DFT results

## Mg₂SiSn [I4/mmm]
PBEsol results
remark: without LO-TO splitting
ω_max(Γ): 233 cm-1

## Ge₂Si₃C₂ [R3m], at 6 GPa
GFN1-xTB (tight binding) results
cell volume per atom: 15.6 A^3/atom